rev-vdW-DF2 predicts that the (110) surface of Sc3AuGa2 [P4/mmm] (4.8 Å film) (remark: doubtful) has a density of states within about 0.2 eV of the Fermi level of 1.238 states/eV per atom.
vdW-DF-cx predicts that a CaMg3Zn(001) slab [#11] (t_film = 7.8 Å) (remark: doubtful) has a density of states within about 0.2 eV of the Fermi level of 0.546 states/eV per atom.
optB88-vdW predicts that a film, in (110) orientation, of CaMgYZn (≈10 Å thick, Ca → Sc substitution at the outermost Ca sites) (remark: doubtful) has a density of states within about 0.2 eV of the Fermi level of 1.139 states/eV per atom.
rev-vdW-DF2 gives a CaYPt4Sn2(11-20) slab [#187] (t_film = 9.0 Å) (remark: doubtful) a density of states within about 0.2 eV of the Fermi level of 0.477 states/eV per atom.
SCAN+rVV10 predicts that the (110) surface of Sc2Au3Ag [P4mm] (12.4 Å film) has a density of states within about 0.2 eV of the Fermi level of 0.530 states/eV per atom.
HSEsol+SOC predicts that a Zr2CuZn6(10-10) slab [#164] (t_film = 9.3 Å) has a density of states within about 0.2 eV of the Fermi level of 0.465 states/eV per atom.
DFT (PBEsol) predicts that a Sc3FeGa3Sn2(10-10) slab [#189] (t_film = 6.0 Å) has a density of states within about 0.2 eV of the Fermi level of 0.672 states/eV per atom.
HSE06 hybrid DFT gives a SrPtAl2(11-20) slab [#166] (t_film = 4.3 Å) a density of states within about 0.2 eV of the Fermi level of 0.489 states/eV per atom.
rMS-RPBEl predicts that the (110) surface of LaSc5Rh4 [P4/mmm] (9.1 Å film) has a density of states within about 0.2 eV of the Fermi level of 0.807 states/eV per atom.
r2SCAN meta-GGA gives a film, in (10-10) orientation, of CdO (≈13 Å thick, O → Te substitution at the outermost O sites) a density of states within about 0.2 eV of the Fermi level of 0.109 states/eV per atom.
r2SCAN meta-GGA predicts that a film, in (10-10) orientation, of Mg6La2Ge3 (~7 Å thick, indexed on the ordered crystal's axes, outermost Ge replaced by Sn) has a density of states within about 0.2 eV of the Fermi level of 0.485 states/eV per atom.
r2SCAN meta-GGA predicts that a L21 VCo2Ga(110) slab (t_film = 6.0 Å) (remark: doubtful) has a density of states within about 0.2 eV of the Fermi level of 0.641 states/eV per atom, a spin polarisation near the Fermi level of -34.79 % and a largest spin moment on one atom of 1.419 μB.
DFT-LDA gives the (11-20) surface of ScZrCu4Ga2 [P-6m2] (6.2 Å film) a density of states within about 0.2 eV of the Fermi level of 0.713 states/eV per atom.
HSE06+D3(BJ) predicts that a sheet of TaPtSe3Te [Cm] (4 layers) has a density of states within about 0.2 eV of the Fermi level of 0.451 states/eV per atom.
BLYP predicts that Ba2LaRhO6 [#225] has a density of states within about 0.2 eV of the Fermi level of 0.391 states/eV per atom, a spin polarisation near the Fermi level of -88.89 % and a largest spin moment on one atom of 1.034 μB.
rev-vdW-DF2 predicts that a Mg2HfZn3(101) slab [#123] (t_film = 12.0 Å) has a density of states within about 0.2 eV of the Fermi level of 0.518 states/eV per atom.
DFT-LDA predicts that an AgCd(110) slab [#221] (t_film = 14.1 Å) (remark: doubtful) has a density of states within about 0.2 eV of the Fermi level of 0.293 states/eV per atom.
r²SCAN+rVV10 predicts that a VCr2Pt8(001) slab [#71] (t_film = 17.3 Å) has a density of states within about 0.2 eV of the Fermi level of 0.665 states/eV per atom, a spin polarisation near the Fermi level of 33.91 % and a largest spin moment on one atom of 3.383 μB.
DFT-LDA gives a Co3Cu2Al8(110) slab [#65] (t_film = 6.5 Å) a density of states within about 0.2 eV of the Fermi level of 0.577 states/eV per atom.
r²SCAN+SOC predicts that an AgPSe(100) slab [#62] (t_film = 18.4 Å) has a density of states within about 0.2 eV of the Fermi level of 0.133 states/eV per atom.
HSE06 hybrid DFT predicts that a film, in (001) orientation, of Ni3Bi2Te2 (~12 Å thick, indexed on the ordered crystal's axes, outermost Bi replaced by As) has a density of states within about 0.2 eV of the Fermi level of 0.405 states/eV per atom.
optB88-vdW gives a Ni2CuIn(100) slab [#139] (t_film = 3.8 Å) a density of states within about 0.2 eV of the Fermi level of 1.308 states/eV per atom.
DFT (PBEsol) gives a La2CoAg(010) slab [#11] (t_film = 4.5 Å) (remark: doubtful) a density of states within about 0.2 eV of the Fermi level of 0.643 states/eV per atom.
AM05 gives ZrGa2 [#65] a density of states within about 0.2 eV of the Fermi level of 0.341 states/eV per atom.